Simulation summary

Crystal  Case  Method  Wiberg bond order of the Ce–NH3 bond  Wiberg bond order of the Ce–hydroxide bond  Minimum cerium–water Wiberg bond index  Largest Ce–O(water) Wiberg bond index
aqueous [Ce(NH3)(OH)(H2O)6]²⁺  distorted square antiprismatic, doublet  ωB97M-V/SMD//B3LYP-D4 with no outer waters  0.33  0.95  0.21  0.29